crystal; case; theory; remark; result
NH2/NH-terminated amorphous Si3N4 (4.3 NH2/nm², 4.3 NH/nm²); "reaction N-H* + Hf(MeCp)2Me2 → N-Hf(MeCp)2Me* + CH4 (Hf(MeCp)2Me2 = dimethylbis(methylcyclopentadienyl)hafnium) at a full inhibitor layer of acetic acid (bound by AcOH + NH2* → C2H3O2* + NH3; 4.3 per nm²), less one molecule per cell,, 1.16 nm² cell"; rev-vdW-DF2//r2SCAN+rVV10; "not checked against measurements; its edge-sharing tetrahedra may be unusually reactive; one patch of a glass that a learned potential made; the slab has a lower form"; "transition-state energy (relative to the separated reactants) 1.03 eV; shift of the transition-state energy by the inhibitor (inhibited less uninhibited surface, each at its best site) 0.79 eV; reaction energy (from the separated reactants to the adsorbed products) -0.60 eV; reaction energy (from the separated reactants to the separated products) -0.40 eV"
a-SiO2 slab with 4.1 surface OH per nm²; "reaction O-H* + HfI4 → O-HfI3* + HI at a full inhibitor layer of trimethoxy(propyl)silane (bound by Si(nPr)(OMe)3 + H* → SiC5H13O2* + CH4O; 2.8 per nm²), less one molecule per cell,, 1.45 nm² cell"; r2SCAN+rVV10; "not checked against measurements; one patch of a glass that a learned potential made; the slab has a lower form"; "transition-state energy (relative to the separated reactants) -0.70 eV; activation barrier (from the adsorbed state) 0.68 eV; shift of the transition-state energy by the inhibitor (inhibited less uninhibited surface, each at its best site) 0.11 eV; reaction energy (from the separated reactants to the adsorbed products) -1.06 eV; reaction energy (from the separated reactants to the separated products) -0.77 eV"